D022 Al3Ti, at 1.5 GPa by PBE → density of states N(E) averaged over approximately EF ± 0.2 eV 0.435 states/eV per atom, mean Fermi speed 4.623 10⁵ m/s
MoSi2-type PdTi2 (I4/mmm, #139) by r2SCAN → density of states N(E) averaged over approximately EF ± 0.2 eV 0.581 states/eV per atom, mean Fermi speed 4.448 10⁵ m/s, intraband plasma frequency ωp (isotropic average) 4.568 eV, intraband plasma energy for polarisation parallel to the basal plane 4.848 eV, Drude plasma energy ħω_p along the c axis 3.948 eV, directionally averaged resistivity–mean free path product 11.34 10⁻¹⁶ Ω m²
Nb3Os (Pm-3n), on the lattice of Mo3Os by PBE → density of states N(E) averaged over approximately EF ± 0.2 eV 0.619 states/eV per atom
K (Im-3m) by PBEsol → density of states N(E) averaged over approximately EF ± 0.2 eV 0.726 states/eV per atom, mean Fermi speed 8.463 10⁵ m/s, G_VRH 1.36 GPa, E_Hill 3.65 GPa, stiffness matrix element C11 4.30 GPa, stiffness matrix element C12 3.51 GPa [measured: shear modulus 1.3 GPa (bcc), Young's modulus 3.4 GPa, C11 3.7 GPa (cubic, single crystal, 295 K), C12 3.18 GPa (single crystal, 298 K)]
fluorite-type LaH2 (Fm-3m), +1% biaxial strain in the (001) plane, other dimensions held by LDA → density of states N(E) averaged over approximately EF ± 0.2 eV 0.328 states/eV per atom, mean Fermi speed 4.946 10⁵ m/s
AlB2-type ZrB2, ε = +1.6% along [11-20], all other strain components zero by PBEsol → density of states N(E) averaged over approximately EF ± 0.2 eV 0.101 states/eV per atom, intraband plasma frequency ωp (isotropic average) 4.314 eV, directionally averaged resistivity–mean free path product 23.78 10⁻¹⁶ Ω m², elastic strain energy 4.613 meV/atom, uniaxial stress σ (positive in tension) 8.979 GPa
CaC2-type YC2 by PBEsol → density of states N(E) averaged over approximately EF ± 0.2 eV 0.249 states/eV per atom, mean Fermi speed 9.505 10⁵ m/s, intraband plasma frequency ωp (isotropic average) 7.084 eV, intraband plasma energy for polarisation parallel to the basal plane 6.619 eV, Drude plasma energy ħω_p along the c axis 7.933 eV, directionally averaged resistivity–mean free path product 10.13 10⁻¹⁶ Ω m²
Hf2ZrC2N (P3m1) by PBE → density of states N(E) averaged over approximately EF ± 0.2 eV 0.167 states/eV per atom
rock-salt LuS (Fm-3m, #225) by LDA → density of states N(E) averaged over approximately EF ± 0.2 eV 0.393 states/eV per atom, mean Fermi speed 9.923 10⁵ m/s, intraband plasma frequency ωp (isotropic average) 7.574 eV, directionally averaged resistivity–mean free path product 8.921 10⁻¹⁶ Ω m²
tetragonal Mo2ZrHfN4 (P4/mmm, #123) by PBEsol → density of states N(E) averaged over approximately EF ± 0.2 eV 0.637 states/eV per atom
tetragonal Hf2Ge (I4/mcm, #140), (001) plane strained biaxially by +2.4%, remaining dimensions unchanged by BLYP (remark: doubtful: the k-mesh, or the interpolation on it, may be too coarse) → density of states N(E) averaged over approximately EF ± 0.2 eV 0.397 states/eV per atom
tetragonal Cd4Sr (I4/mmm, #139) by r2SCAN → density of states N(E) averaged over approximately EF ± 0.2 eV 0.521 states/eV per atom
A15 SnV3 (Pm-3n, #223) by LAK → density of states N(E) averaged over approximately EF ± 0.2 eV 1.155 states/eV per atom
tetragonal ZrHfCSi (P4/mmm, #123) by r2SCAN → density of states N(E) averaged over approximately EF ± 0.2 eV 0.150 states/eV per atom, mean Fermi speed 5.044 10⁵ m/s
fcc La, (001) in-plane biaxial strain of -1% by PBEsol → density of states N(E) averaged over approximately EF ± 0.2 eV 1.754 states/eV per atom, mean Fermi speed 4.761 10⁵ m/s, intraband plasma frequency ωp (isotropic average) 6.188 eV, intraband plasma energy for polarisation parallel to the basal plane 6.193 eV, Drude plasma energy ħω_p along the c axis 6.180 eV, directionally averaged resistivity–mean free path product 6.789 10⁻¹⁶ Ω m²
SrB2 (P6/mmm) by RPBE → density of states N(E) averaged over approximately EF ± 0.2 eV 0.487 states/eV per atom, mean Fermi speed 3.920 10⁵ m/s
C54 TiSi2, under uniaxial strain of -0.75% in the [010] direction by LDA → density of states N(E) averaged over approximately EF ± 0.2 eV 0.352 states/eV per atom, elastic strain energy 0.890 meV/atom, uniaxial stress σ (positive in tension) -2.705 GPa
cubic CdFe2V (Fm-3m, #225) by LDA → density of states N(E) averaged over approximately EF ± 0.2 eV 0.854 states/eV per atom, mean Fermi speed 1.821 10⁵ m/s, spin polarization near the Fermi level -66.06 %, largest on-site spin moment 0.798 μB
MoPt (Pmma), +2.25% biaxial strain in the (010) plane by r2SCAN → density of states N(E) averaged over approximately EF ± 0.2 eV 0.617 states/eV per atom, mean Fermi speed 4.393 10⁵ m/s, intraband plasma frequency ωp (isotropic average) 5.292 eV, directionally averaged resistivity–mean free path product 10.13 10⁻¹⁶ Ω m², elastic strain energy 29.04 meV/atom, half-trace of the in-plane stress tensor (compression negative) 13.21 GPa
hexagonal CuRu3 (P-6m2, #187) by PBEsol → density of states N(E) averaged over approximately EF ± 0.2 eV 0.725 states/eV per atom, mean Fermi speed 5.095 10⁵ m/s, G_VRH 136.2 GPa, E_Hill 351.1 GPa, stiffness matrix element C11 519.9 GPa, stiffness matrix element C12 179.1 GPa
AuCu3-type YSn3 (Pm-3m) by r2SCAN (remark: doubtful) → density of states N(E) averaged over approximately EF ± 0.2 eV 0.467 states/eV per atom
antiperovskite CdCNi3 by revPBE → density of states N(E) averaged over approximately EF ± 0.2 eV 0.882 states/eV per atom
stumpflite (PtSb) by PBEsol → density of states N(E) averaged over approximately EF ± 0.2 eV 0.451 states/eV per atom, mean Fermi speed 7.644 10⁵ m/s, intraband plasma frequency ωp (isotropic average) 6.494 eV, intraband plasma energy for polarisation parallel to the basal plane 6.618 eV, Drude plasma energy ħω_p along the c axis 6.239 eV, directionally averaged resistivity–mean free path product 10.47 10⁻¹⁶ Ω m²
cubic Na (Im-3m, #229) by RPBE → density of states N(E) averaged over approximately EF ± 0.2 eV 0.446 states/eV per atom, mean Fermi speed 11.22 10⁵ m/s, intraband plasma frequency ωp (isotropic average) 6.049 eV, directionally averaged resistivity–mean free path product 14.49 10⁻¹⁶ Ω m² [measured: plasma energy 5.71 eV (bcc, optical)]